First-principles data

Formula; Symmetry; Case; Method; Remark; Result
CrMo2CN2; P-6m2; (11-20) surface, 5.6 Å film; HSE06; -; near-Fermi-level density of states (DOS, window half-width ≈ 0.2 eV) 0.317 states/eV per atom
NbNiSi; Pnma, #62; (001) surface plane, slab thickness = 14.0 Å; r2SCAN; -; near-Fermi-level density of states (DOS, window half-width ≈ 0.2 eV) 0.761 states/eV per atom
Ca3AuIn3Ge2; P-62m; (10-10) surface, 12.7 Å film; r2SCAN; -; near-Fermi-level density of states (DOS, window half-width ≈ 0.2 eV) 0.319 states/eV per atom
Nb4Ru5Co; C2/m, #12; (110) surface plane, slab thickness = 11.9 Å; optPBE-vdW; -; near-Fermi-level density of states (DOS, window half-width ≈ 0.2 eV) 0.832 states/eV per atom
MnGe; P6/mmm, #191; (10-10) surface plane, slab thickness = 15.9 Å; PBEsol; -; "near-Fermi-level density of states (DOS, window half-width ≈ 0.2 eV) 0.546 states/eV per atom; spin polarization P close to the Fermi level 2.50 %; largest atomic spin magnetic moment 2.097 μ_B"
AgCu2Al4; I4mm; (100) surface, 6.9 Å film; WC; doubtful: the cell's symmetry or starting geometry may have kept it from a lower structure; near-Fermi-level density of states (DOS, window half-width ≈ 0.2 eV) 0.381 states/eV per atom
Ta3Pt4; I4/mmm, #139; (110) surface plane, slab thickness = 4.7 Å; r2SCAN+SOC; doubtful; near-Fermi-level density of states (DOS, window half-width ≈ 0.2 eV) 0.600 states/eV per atom
KZrTe2; R3m; -; MS0; -; "near-Fermi-level density of states (DOS, window half-width ≈ 0.2 eV) 0.572 states/eV per atom; average electron speed at the Fermi level 3.954 10⁵ m/s"
Co3AgCu2; P3m1; (11-20) surface, 6.4 Å film; optB88-vdW; -; "near-Fermi-level density of states (DOS, window half-width ≈ 0.2 eV) 0.953 states/eV per atom; spin polarization P close to the Fermi level -63.69 %; largest atomic spin magnetic moment 1.873 μ_B"
Y3RhAl3Sn2; P-62m, #189; (10-10) surface plane, slab thickness = 18.6 Å; vdW-DF3-opt2; -; near-Fermi-level density of states (DOS, window half-width ≈ 0.2 eV) 0.401 states/eV per atom
ScTiIr; -; thin film exposing the (001) face, thickness: approx. 8 Å, indexing: ordered cell, substitution: Y for outermost Sc; r2SCAN; -; "near-Fermi-level density of states (DOS, window half-width ≈ 0.2 eV) 0.885 states/eV per atom; spin polarization P close to the Fermi level 6.39 %; largest atomic spin magnetic moment 0.452 μ_B"
RuZn2Si; P63/mmc, #194; -; r2SCAN+SOC; doubtful; near-Fermi-level density of states (DOS, window half-width ≈ 0.2 eV) 0.367 states/eV per atom
ScTiSi; -; thin film exposing the (001) face, thickness: approx. 7 Å, indexing: ordered cell, substitution: Zr for outermost Sc; PBEsol; doubtful; near-Fermi-level density of states (DOS, window half-width ≈ 0.2 eV) 1.178 states/eV per atom
SrFe2P2; I4/mmm, #139; (101) surface plane, slab thickness = 7.1 Å; r2SCAN; doubtful; "near-Fermi-level density of states (DOS, window half-width ≈ 0.2 eV) 0.452 states/eV per atom; spin polarization P close to the Fermi level 28.24 %; largest atomic spin magnetic moment 2.368 μ_B"
Nb2CoAl3; -; thin film exposing the (10-10) face, slab thickness of about 13 Å, surface indexed in the ordered cell; HISS; -; near-Fermi-level density of states (DOS, window half-width ≈ 0.2 eV) 0.361 states/eV per atom
PuOsB4; Cmmm, #65; (010) surface plane, slab thickness = 14.1 Å; optPBE-vdW; not the ground state; "near-Fermi-level density of states (DOS, window half-width ≈ 0.2 eV) 0.948 states/eV per atom; spin polarization P close to the Fermi level 76.12 %; largest atomic spin magnetic moment 4.652 μ_B"
YRh2GaSi; P4/nmm, #129; (100) surface plane, slab thickness = 4.1 Å; PBEsol; -; near-Fermi-level density of states (DOS, window half-width ≈ 0.2 eV) 0.455 states/eV per atom
Pd8Te; I4/mmm, #139; -; PBEsol; -; "near-Fermi-level density of states (DOS, window half-width ≈ 0.2 eV) 1.032 states/eV per atom; G_Hill 40.97 GPa; Hill-averaged Young's modulus 114.6 GPa; elastic tensor component C11 278.7 GPa; elastic tensor component C12 115.3 GPa; elastic tensor component C13 170.0 GPa"
ZrCu2Ga; Fm-3m, #225; -; HISS; -; "near-Fermi-level density of states (DOS, window half-width ≈ 0.2 eV) 0.218 states/eV per atom; average electron speed at the Fermi level 10.02 10⁵ m/s"
Ba2Pt2Al; R-3m; (11-20) surface, 8.7 Å film; r2SCAN+SOC; -; near-Fermi-level density of states (DOS, window half-width ≈ 0.2 eV) 0.695 states/eV per atom
Mg3Rh2NiIn3; P-62m, #189; (10-10) surface plane, slab thickness = 19.6 Å; HSE06; -; near-Fermi-level density of states (DOS, window half-width ≈ 0.2 eV) 0.335 states/eV per atom
CaLaZn; I4mm; (110) surface, 10.2 Å film; HSE06; -; near-Fermi-level density of states (DOS, window half-width ≈ 0.2 eV) 0.828 states/eV per atom
Fe2Ni3Cu; P4/mmm, #123; (110) surface plane, slab thickness = 5.3 Å; N12; -; "near-Fermi-level density of states (DOS, window half-width ≈ 0.2 eV) 1.044 states/eV per atom; largest atomic spin magnetic moment 2.808 μ_B"
SrCaAuAg; F-43m; (110) surface, 10.5 Å film; HSE06; doubtful; near-Fermi-level density of states (DOS, window half-width ≈ 0.2 eV) 0.663 states/eV per atom